Computed values

Calculations on YCuOSe [No. 129] with mBEEF (remark: doubtful: it includes the strain energy of another functional's geometry) yield an E_f of -2.15 eV/atom.
With PBEsol, we obtain for LaScO3 [R3c] an E_f of -3.61 eV/atom.
With PET-OMat-S+D3(BJ) (machine-learned potential), we obtain for ordered Hf0.5Zr0.25Ti0.25PtS4 [No. 12] an E_f of -0.96 eV/atom.
Calculations on Ti4Ru2NiPtBi4 [No. 82] with revTPSS (remark: doubtful: it includes the strain energy of another functional's geometry) yield an E_f of -0.31 eV/atom.
Calculations on Ni4Co8Pd3Pt [No. 156] with PBEsol yield an E_f of 0.06 eV/atom.
Calculations on Ag2HPS4 [P1] with r²SCAN+D3(BJ) (remark: doubtful: it includes the strain energy of another functional's geometry) yield an E_f of -0.28 eV/atom.
With PBEsol, we obtain for IrW3O8 [No. 71] an E_f of -1.66 eV/atom.
Calculations on RbSc5Te7Se [No. 8] with LDA (remark: doubtful: it includes the strain energy of another functional's geometry) yield an E_f of -1.35 eV/atom.
Calculations on BaNiPtP3 [P21/c] with PET-OMat-S (machine-learned potential) yield an E_f of -0.75 eV/atom.
With r²SCAN+rVV10, we obtain for VMoNi14 [Imm2] an E_f of 0.01 eV/atom.
Calculations on SrScCuTe3 [No. 11] with r²SCAN+rVV10 yield an E_f of -1.31 eV/atom.
With PET-OMat-S (machine-learned potential), we obtain for ordered AgZnAl0.25Ga0.75Te3 [No. 1] an E_f of -0.35 eV/atom.
With PET-MAD-S 1.6 (machine-learned potential), we obtain for ordered Cu2Zn0.5Cd0.5SnS4 [No. 5] an E_f of -0.57 eV/atom.
With r2SCAN, we obtain for Li3YAs2 [No. 164] an E_f of -1.17 eV/atom.
Calculations on ordered Sn0.25Si0.75STe [No. 1] with rev-vdW-DF2 yield an E_f of -0.31 eV/atom.
Calculations on Hf3Te [No. 82] with PET-OMat-S (machine-learned potential) yield an E_f of -0.33 eV/atom.
Calculations on YNiAl2 [No. 63] with PBEsol yield an E_f of -0.66 eV/atom.
With SevenNet-0 (machine-learned potential), we obtain for Bi3Se3O [No. 176] an E_f of -0.49 eV/atom.
Calculations on MgCuAs [No. 186] with r2SCAN yield an E_f of -0.40 eV/atom.
With r²SCAN+SOC, we obtain for ordered Ta0.5Nb0.5AsSe [No. 15] an E_f of -0.66 eV/atom.
With r2SCAN, we obtain for ordered Li4Zn0.5Cd0.5N2 [No. 10] an E_f of -0.45 eV/atom.
With PBEsol, we obtain for TaCrP [P-62m] an E_f of -0.77 eV/atom.
With SevenNet-0 (machine-learned potential), we obtain for CaLa2RhS2O4 [No. 2] an E_f of -2.16 eV/atom.
With PBEsol, we obtain for Nb4AlC2As [No. 187] an E_f of -0.65 eV/atom.